DFT results

| Crystal | Space group | System | Method | Remark | Result |
|---|---|---|---|---|---|
| Au3Ni3Sn2 | P-6m2 | - | GGA-PBEsol | - | density of states within about 0.2 eV of the Fermi level 0.585 states/eV per atom |
| SrPtSb | P-6m2 | on the lattice of BaPtSb | GGA-PBE | doubtful: the k-mesh, or the interpolation on it, may be too coarse | density of states within about 0.2 eV of the Fermi level 0.558 states/eV per atom; mean Fermi velocity 5.490 10⁵ m/s |
| monoclinic NbVNi6 | C2/m, no. 12 | uniaxially strained by +2% along [001] | GGA-PBE | - | density of states within about 0.2 eV of the Fermi level 0.536 states/eV per atom |
| NbO2 | I41/amd | -1.5% biaxial strain in the (110) plane | LDA | - | density of states within about 0.2 eV of the Fermi level 0.246 states/eV per atom; energy relative to the unstrained cell 4.576 meV/atom; mean in-plane stress, positive in tension -4.433 GPa |
| Ba2CaOsO6 | Fm-3m | - | r²SCAN | - | density of states within about 0.2 eV of the Fermi level 0.452 states/eV per atom; spin polarisation near the Fermi level 99.98 %; largest spin moment on one atom 1.413 μB |
| SnSSe | - | 2D form, keeping the WSSe lattice | GGA-PBEsol | - | density of states within about 0.2 eV of the Fermi level 0.543 states/eV per atom |
| monoclinic Ag3Cu2NiSn2 | Pm, no. 6 | - | GGA-PBEsol | - | density of states within about 0.2 eV of the Fermi level 0.358 states/eV per atom |
| tetragonal AlCu | P4/mmm, no. 123 | +1% equibiaxial strain in (110) | r²SCAN | - | density of states within about 0.2 eV of the Fermi level 0.289 states/eV per atom; mean Fermi velocity 9.471 10⁵ m/s; energy relative to the unstrained cell 2.304 meV/atom; mean in-plane stress, positive in tension 2.772 GPa |
| trigonal titanium disulphide | P-3m1, no. 164 | -1.5% equibiaxial strain in (0001) | LDA (VWN) | - | density of states within about 0.2 eV of the Fermi level 0.228 states/eV per atom; mean Fermi velocity 3.949 10⁵ m/s |
| cubic RuSi2 | Fm-3m, no. 225 | - | LDA | - | density of states within about 0.2 eV of the Fermi level 0.732 states/eV per atom; mean Fermi velocity 5.725 10⁵ m/s |
| CaMgSn2 | P4/mmm | - | optB88-vdW | - | density of states within about 0.2 eV of the Fermi level 0.423 states/eV per atom |
| rhombohedral Au4Li | R-3m, no. 166 | - | r²SCAN | - | density of states within about 0.2 eV of the Fermi level 0.266 states/eV per atom |
| trigonal PtNiAl3 | P3m1, no. 156 | +1% equibiaxial strain in (0001) | GGA-PBEsol | - | density of states within about 0.2 eV of the Fermi level 0.217 states/eV per atom |
| monoclinic CoNiGeSi | P21, no. 4 | - | GGA-PBE | - | density of states within about 0.2 eV of the Fermi level 0.473 states/eV per atom |
| L21 Rh2CuSn | - | +1.2% equibiaxial strain in (001) | r²SCAN | - | density of states within about 0.2 eV of the Fermi level 0.369 states/eV per atom; mean Fermi velocity 5.509 10⁵ m/s; energy relative to the unstrained cell 2.338 meV/atom; mean in-plane stress, positive in tension 2.317 GPa |
| monoclinic CoNiAl | Cm, no. 8 | +1% equibiaxial strain in (001) | LDA | - | density of states within about 0.2 eV of the Fermi level 1.020 states/eV per atom; spin polarisation near the Fermi level -18.75 %; largest spin moment on one atom 0.412 μB |
| trigonal Hf2V | P-3m1, no. 164 | +2% biaxial strain parallel to (0001), zero out-of-plane strain | GGA-PBE | - | density of states within about 0.2 eV of the Fermi level 1.048 states/eV per atom; energy relative to the unstrained cell 12.07 meV/atom; mean in-plane stress, positive in tension 4.832 GPa |
| trigonal CrVBi2 | P-3m1, no. 164 | -0.8% equibiaxial strain in (0001) | GGA-PBE | - | density of states within about 0.2 eV of the Fermi level 0.820 states/eV per atom; spin polarisation near the Fermi level 53.14 %; largest spin moment on one atom 3.003 μB |
| body-centered cubic wolfram | - | -1.5% biaxial strain parallel to (110), zero out-of-plane strain | GGA-PBEsol | - | density of states within about 0.2 eV of the Fermi level 0.450 states/eV per atom; mean Fermi velocity 8.496 10⁵ m/s; energy relative to the unstrained cell 17.42 meV/atom; mean in-plane stress, positive in tension -12.31 GPa |
| monoclinic ZrPt3Si3Ge | Pm, no. 6 | -2% equibiaxial strain in (001) | GGA-PBE | - | density of states within about 0.2 eV of the Fermi level 0.468 states/eV per atom |
| hexagonal ZrTiInN | P-6m2, no. 187 | - | rSCAN | - | density of states within about 0.2 eV of the Fermi level 0.495 states/eV per atom |
| RuSe2 | P63/mmc | - | PBE+D3(BJ) | - | density of states within about 0.2 eV of the Fermi level 0.974 states/eV per atom; shear modulus (Hill average) 18.24 GPa; Young's modulus (Hill average) 49.19 GPa; energy relative to the pyrite structure 364.8 meV/atom; Poisson's ratio (Hill average) 0.349 |
| cubic KSb2 | Fd-3m, no. 227 | keeping the KBi2 lattice | LDA+SOC | doubtful | density of states within about 0.2 eV of the Fermi level 0.730 states/eV per atom |
| tetragonal NbAu | P4/nmm, no. 129 | - | GGA-PBE | - | density of states within about 0.2 eV of the Fermi level 0.660 states/eV per atom |